DFT results

Q: What does DFT (PBEsol) give for Hg3Zn2Te5(1 0 0) surface [C2, No. 5] (5.0-Å-thick slab)?
A: The E_vac − E_CBM is 3.33 eV.

Q: What does DFT (PBEsol) give for the (0 0 1) surface plane of aluminium orthovanadate (AlVO4) [C2/m, No. 12] (6.0-Å-thick slab)?
A: The E_vac − E_CBM is 4.64 eV.

Task: estimate the rVV10 result for a sheet of WTe2 [P-6m2] (2 layers).
Answer: E_vac − E_CBM 3.82 eV

Task: estimate the HISS result for monoclinic germanium(IV) oxide(0 0 1) surface (9.6-Å-thick slab).
Answer: E_vac − E_CBM 4.49 eV

Task: estimate the HSE06 hybrid DFT result for OsTlO3(11-20) surface [R-3, No. 148] (10.9-Å-thick slab).
Answer: E_vac − E_CBM 4.31 eV

Task: estimate the mTASK result for a two-dimensional crystal of ZrSn2S2Se4 [C2/m, No. 12] (number of layers: 1).
Answer: E_vac − E_CBM 5.08 eV

Task: estimate the DFT (PBEsol) result for InAl4PSb4(1 0 0) surface [I-4, No. 82] (9.6-Å-thick slab).
Answer: E_vac − E_CBM 4.29 eV

Task: estimate the r2SCAN meta-GGA result for Rb2TlBr3(0 0 1) surface [Immm, No. 71] (7.2-Å-thick slab).
Answer: E_vac − E_CBM 1.05 eV

Q: What does LAK give for YO2(0 1 0) surface [C2/m, No. 12] (3.7-Å-thick slab)?
A: The E_vac − E_CBM is 1.78 eV.

Q: What does HSE06 hybrid DFT give for the (0 0 1) surface plane of barium molybdate(VI) (BaMoO4) [P2_1/m, No. 11] (14.9-Å-thick slab)?
A: The E_vac − E_CBM is 1.00 eV.

Task: estimate the HSE06+D3 result for a two-dimensional crystal of Zr2Sn2S7Se [Pm, No. 6] (2-layer-thick film) (remark: doubtful).
Answer: E_vac − E_CBM 6.03 eV

Task: estimate the DFT (PBEsol) result for KAg2PSe4(1 0 0) surface [I-42m, No. 121] (3.4-Å-thick slab).
Answer: E_vac − E_CBM 3.39 eV